DFT results

* amorphous multicomponent oxide with In, Ga and Zn cations in a mole ratio of 3:1:1, O atom (of a hydroxyl; neighbours In at 2.10 Å (which has 5 O), Zn at 2.24 Å (4 O), In at 2.28 Å (6 O); H at 0.975 Å; 0.97 Å from the defect) at interstitial H (charge -1; as a hydroxyl; nearest metals Ga at 2.5 Å, In at 2.6 Å, In at 2.7 Å, Zn at 2.8 Å and In at 2.8 Å): LAK on r2SCAN geometries (remark: such values missed their lab check; a learned potential made the glass; it may ionize in a larger cell; metals trap two of the electrons, and in HSE06 such forms are almost never as stable as charge +1) ¹⁷O QCC (C_Q) -5.86 MHz, η_Q 0.08
* underdense amorphous InGaZnO4 of density 5.24 g/cm³, O atom (bonded to 2 In and 1 Ga; 1.76 Å from the defect) at interstitial H (charge +1; as a hydroxyl; nearest metals Zn at 2.4 Å, Zn at 2.4 Å, Zn at 2.7 Å, In at 2.8 Å and Ga at 2.9 Å): LAK on r2SCAN geometries (remark: such values missed their lab check; a learned potential made the glass; includes a lasting rearrangement of the glass) ¹⁷O QCC (C_Q) -3.02 MHz
* amorphous multicomponent oxide with In, Ga and Zn cations in a mole ratio of 5:1:3, O atom (bonded to 3 In and 1 Zn; 3.40 Å from the defect) at an O vacancy (charge +2; the missing O was bonded to 2 In and 2 Zn; nearest metals Zn at 1.8 Å, Zn at 2.0 Å, In at 2.4 Å, In at 2.4 Å and Ga at 3.1 Å): LAK on r2SCAN geometries (remark: such values missed their lab check; a learned potential made the glass; includes a lasting rearrangement of the glass) ¹⁷O QCC (C_Q) 2.84 MHz
* gallium zinc oxide (amorphous, 5 Ga per 1 Zn), O atom (bonded to 3 Ga at 1.86 to 1.96 Å) (the 2nd highest in coupling of 3 such), defect-free, melt-quenched sample 8: HSE06 on r2SCAN geometries (remark: such values missed their lab check; a learned potential made the glass) ¹⁷O QCC (C_Q) 6.12 MHz
* gallium zinc oxide (amorphous, 2 Ga per 1 Zn), O atom (bonded to 2 Ga and 1 Zn; 3.73 Å from the defect) at an O vacancy holding one H (charge +1; as H on metal; the missing O was bonded to 2 Ga and 1 Zn; nearest metals Ga at 2.1 Å, Zn at 2.4 Å, Ga at 2.5 Å, Ga at 2.6 Å and Zn at 3.2 Å): HSE06 on r2SCAN geometries (remark: such values missed their lab check; a learned potential made the glass) ¹⁷O QCC (C_Q) 3.79 MHz
* indium gallium oxide (amorphous, 1 In per 2 Ga), O atom (bonded to 1 In and 2 Ga at 1.78 to 2.25 Å), defect-free, melt-quenched sample 4: r2SCAN (remark: such values missed their lab check; a learned potential made the glass) ¹⁷O QCC (C_Q) 4.72 MHz, η_Q 0.65
* indium gallium oxide (amorphous, 1 In per 5 Ga), O atom (bonded to 1 In and 2 Ga; 2.19 Å from the defect) at interstitial H (charge +1; as a hydroxyl; nearest metals Ga at 2.5 Å, In at 2.6 Å, Ga at 2.6 Å, In at 2.6 Å and Ga at 2.7 Å): LAK on r2SCAN geometries (remark: such values missed their lab check; a learned potential made the glass) ¹⁷O QCC (C_Q) 4.67 MHz
* indium zinc oxide (amorphous, 5 In per 1 Zn), O atom (neighbours In at 2.09 Å (which has 5 O), In at 2.11 Å (6 O), In at 2.17 Å (6 O), In at 2.40 Å (7 O); 3.95 Å from the defect) at interstitial H (charge -1; as H on metal; nearest metals In at 1.8 Å, In at 1.9 Å, Zn at 2.2 Å, Zn at 3.5 Å and In at 3.5 Å): LAK on r2SCAN geometries (remark: such values missed their lab check; a learned potential made the glass; usually not the lowest form at this charge) ¹⁷O QCC (C_Q) 3.20 MHz, η_Q 0.47
* amorphous In-Ga oxide (In:Ga = 3:1), O atom (bonded to 3 In at 2.13 to 2.22 Å), defect-free, quenched sample 8: r2SCAN (remark: such values missed their lab check; a learned potential made the glass) ¹⁷O QCC (C_Q) 3.02 MHz, η_Q 0.59
* amorphous multicomponent oxide with In, Ga and Zn cations in a mole ratio of 1:3:6, O atom (bonded to 1 In, 1 Ga and 1 Zn; 3.16 Å from the defect) at an O vacancy (charge 0; the missing O was bonded to 1 Ga and 3 Zn; nearest metals Ga at 1.6 Å, Zn at 1.7 Å, Zn at 1.8 Å, Zn at 2.7 Å and Zn at 3.0 Å): HSE06 on r2SCAN geometries (remark: such values missed their lab check; a learned potential made the glass) ¹⁷O QCC (C_Q) 5.44 MHz
* amorphous multicomponent oxide with In, Ga and Zn cations in a mole ratio of 1:2:1, O atom (bonded to 1 In and 2 Ga at 1.81 to 2.13 Å), defect-free, melt-quenched sample 7: r2SCAN (remark: such values missed their lab check; a learned potential made the glass) ¹⁷O QCC (C_Q) 5.88 MHz, η_Q 0.39
* amorphous In-Zn oxide (In:Zn = 2:1), O atom (bonded to 3 In and 1 Zn; 3.98 Å from the defect) at interstitial H (charge -1; as H on metal; nearest metals In at 1.9 Å, In at 2.0 Å, Zn at 2.9 Å, In at 3.1 Å and In at 3.1 Å): r2SCAN (remark: such values missed their lab check; a learned potential made the glass; usually not the lowest form at this charge) ¹⁷O QCC (C_Q) -2.47 MHz, η_Q 0.82
* amorphous multicomponent oxide with In, Ga and Zn cations in a mole ratio of 2:3:1, O atom (bonded to 2 Ga and 2 Zn; 2.68 Å from the defect) at an O vacancy (charge 0; the missing O was bonded to 1 In and 2 Ga; nearest metals Ga at 1.6 Å, In at 1.7 Å, Ga at 2.2 Å, Zn at 2.9 Å and In at 3.1 Å): r2SCAN (remark: such values missed their lab check; a learned potential made the glass) ¹⁷O QCC (C_Q) 2.89 MHz, η_Q 0.78
* amorphous multicomponent oxide with In, Ga and Zn cations in a mole ratio of 1:1:2, O atom (bonded to 2 Ga and 1 Zn; 2.82 Å from the defect) at an O vacancy holding one H (charge +1; as H on metal; the missing O was bonded to 2 Ga and 1 Zn; nearest metals Ga at 1.8 Å, Zn at 2.2 Å, Ga at 2.9 Å, Zn at 3.1 Å and Zn at 3.2 Å): HSE06 on r2SCAN geometries (remark: such values missed their lab check; a learned potential made the glass; includes a lasting rearrangement of the glass) ¹⁷O QCC (C_Q) 5.80 MHz
* amorphous In-Ga-Zn oxide (In:Ga:Zn = 2:1:1), O atom (bonded to 3 In and 1 Ga; 2.63 Å from the defect) at an O vacancy holding one H (charge +1; as H on metal; the missing O was bonded to 3 In and 1 Zn; nearest metals In at 2.0 Å, Zn at 2.0 Å, In at 2.3 Å, In at 2.4 Å and Ga at 3.2 Å): HSE06 on r2SCAN geometries (remark: such values missed their lab check; a learned potential made the glass) ¹⁷O QCC (C_Q) -2.51 MHz
* indium zinc oxide (amorphous, 1 In per 5 Zn), O atom (bonded to 4 Zn at 1.95 to 2.11 Å), defect-free, melt-quenched sample 5: HSE06 on r2SCAN geometries (remark: such values missed their lab check; a learned potential made the glass) ¹⁷O QCC (C_Q) 3.46 MHz
* indium gallium oxide (amorphous, 1 In per 1 Ga), O atom (bonded to 3 In; 3.82 Å from the defect) at an O vacancy (charge +2; the missing O was bonded to 3 In and 1 Ga; nearest metals In at 2.4 Å, In at 2.4 Å, Ga at 2.5 Å, In at 2.6 Å and Ga at 3.1 Å): r2SCAN (remark: such values missed their lab check; a learned potential made the glass; includes a lasting rearrangement of the glass) ¹⁷O QCC (C_Q) 3.22 MHz, η_Q 0.61
* amorphous Ga2O3, O atom (bonded to 3 Ga; 2.79 Å from the defect) at interstitial H (charge +1; as a hydroxyl; nearest metals Ga at 2.5 Å, Ga at 2.5 Å, Ga at 2.8 Å, Ga at 2.9 Å and Ga at 3.2 Å): HSE06 on r2SCAN geometries (remark: such values missed their lab check; a learned potential made the glass; includes a lasting rearrangement of the glass) ¹⁷O QCC (C_Q) 5.07 MHz
* amorphous In-Ga-Zn oxide (In:Ga:Zn = 10:1:1), O atom (bonded to 3 In at 2.03 to 2.17 Å), defect-free, quenched sample 7: r2SCAN (remark: such values missed their lab check; a learned potential made the glass) ¹⁷O QCC (C_Q) 4.09 MHz, η_Q 0.61
* indium zinc oxide (amorphous, 1 In per 2 Zn), O atom (bonded to 2 In and 2 Zn; 3.96 Å from the defect) at an O vacancy holding one H (charge +1; as H on metal; the missing O was bonded to 5 Zn; nearest metals Zn at 1.9 Å, Zn at 2.0 Å, Zn at 2.1 Å, Zn at 2.4 Å and Zn at 2.5 Å): LAK on r2SCAN geometries (remark: such values missed their lab check; a learned potential made the glass) ¹⁷O QCC (C_Q) 3.05 MHz
* amorphous Ga-Zn oxide (Ga:Zn = 1:1), O atom (bonded to 1 Ga and 3 Zn at 1.88 to 2.11 Å) (the lower in coupling of 2 such), defect-free, quenched sample 4: r2SCAN (remark: such values missed their lab check; a learned potential made the glass) ¹⁷O QCC (C_Q) -2.54 MHz, η_Q 0.60
* gallium zinc oxide (amorphous, 1 Ga per 2 Zn), O atom (bonded to 1 Ga and 2 Zn at 1.81 to 1.90 Å) (the higher in coupling of 2 such), defect-free, melt-quenched sample 7: HSE06 on r2SCAN geometries (remark: such values missed their lab check; a learned potential made the glass) ¹⁷O QCC (C_Q) 5.28 MHz
* amorphous In2O3, O atom (bonded to 4 In; 2.94 Å from the defect) at an O vacancy (charge +2; the missing O was bonded to 3 In; nearest metals In at 2.1 Å, In at 2.2 Å, In at 2.4 Å, In at 2.8 Å and In at 3.3 Å): HSE06 on r2SCAN geometries (remark: such values missed their lab check; a learned potential made the glass) ¹⁷O QCC (C_Q) 2.82 MHz
* amorphous In-Ga-Zn oxide (In:Ga:Zn = 1:4:1), O atom (bonded to 3 Ga; 3.39 Å from the defect) at interstitial H (charge -1; as a hydroxyl; nearest metals Ga at 2.4 Å, Zn at 2.4 Å, Ga at 2.5 Å, Ga at 2.5 Å and In at 2.8 Å): LAK on r2SCAN geometries (remark: such values missed their lab check; a learned potential made the glass; metals trap two of the electrons, and in HSE06 such forms are almost never as stable as charge +1) ¹⁷O QCC (C_Q) 4.71 MHz
* amorphous In-Zn oxide (In:Zn = 1:3), O atom (bonded to 2 In and 2 Zn at 1.99 to 2.27 Å), defect-free, quenched sample 6: HSE06 on r2SCAN geometries (remark: such values missed their lab check; a learned potential made the glass) ¹⁷O QCC (C_Q) 2.57 MHz
* indium gallium oxide (amorphous, 2 In per 1 Ga), O atom (bonded to 3 In and 1 Ga; 3.09 Å from the defect) (the lower in coupling of 2 such) at an O vacancy holding one H (charge +1; as H on metal; the missing O was bonded to 2 In and 1 Ga; nearest metals Ga at 1.9 Å, In at 2.1 Å, In at 2.7 Å, In at 3.3 Å and In at 3.5 Å): r2SCAN (remark: such values missed their lab check; a learned potential made the glass) ¹⁷O QCC (C_Q) 2.27 MHz, η_Q 0.42
* amorphous multicomponent oxide with In, Ga and Zn cations in a mole ratio of 3:2:1, O atom (bonded to 2 In and 2 Zn; 3.81 Å from the defect) at an O vacancy (charge +2; the missing O was bonded to 2 In, 1 Ga and 1 Zn; nearest metals In at 2.4 Å, In at 2.5 Å, Ga at 2.6 Å, Zn at 2.9 Å and Zn at 3.0 Å): r2SCAN (remark: such values missed their lab check; a learned potential made the glass) ¹⁷O QCC (C_Q) 2.31 MHz, η_Q 0.16
* amorphous In-Ga-Zn oxide (In:Ga:Zn = 1:3:2), O atom (bonded to 1 In and 2 Ga; 2.78 Å from the defect) at an O vacancy (charge 0; the missing O was bonded to 2 In and 1 Ga; nearest metals In at 1.3 Å, In at 1.8 Å, Ga at 2.9 Å, Zn at 3.3 Å and Zn at 3.5 Å): LAK on r2SCAN geometries (remark: such values missed their lab check; a learned potential made the glass) ¹⁷O QCC (C_Q) 5.35 MHz
* amorphous multicomponent oxide with In, Ga and Zn cations in a mole ratio of 2:1:3, O atom (bonded to 2 In and 2 Zn at 1.98 to 2.21 Å), defect-free, melt-quenched sample 6: HSE06 on r2SCAN geometries (remark: such values missed their lab check; a learned potential made the glass) ¹⁷O QCC (C_Q) 1.30 MHz
* amorphous multicomponent oxide with In, Ga and Zn cations in a mole ratio of 4:2:3, O atom (bonded to 2 In, 1 Ga and 1 Zn; 2.66 Å from the defect) at an O vacancy with one H 3.4 Å away (charge -1; as H on metal; the missing O was bonded to 1 In, 1 Ga and 2 Zn; the metals nearest to the vacant site are In at 1.4 Å, In at 2.1 Å, In at 2.1 Å, Zn at 3.0 Å and Ga at 3.4 Å): r2SCAN (remark: such values missed their lab check; a learned potential made the glass; metals trap two of the electrons, and in HSE06 such forms are almost never as stable as charge +1) ¹⁷O QCC (C_Q) 2.11 MHz, η_Q 0.85
* amorphous multicomponent oxide with In, Ga and Zn cations in a mole ratio of 5:1:6, O atom (bonded to 1 In, 1 Ga and 2 Zn; to 1 In and 3 Zn without the defect; 3.46 Å from the defect) at an O vacancy holding one H (charge -1; as H on metal; the missing O was bonded to 4 Zn; nearest metals Zn at 1.8 Å, Zn at 1.9 Å, Zn at 2.1 Å, Zn at 2.1 Å and Ga at 3.5 Å): r2SCAN (remark: such values missed their lab check; a learned potential made the glass; it may ionize in a larger cell; metals trap two of the electrons, and in HSE06 such forms are almost never as stable as charge +1; the sign means little, as η is near 1) ¹⁷O QCC (C_Q) 2.29 MHz, η_Q 0.90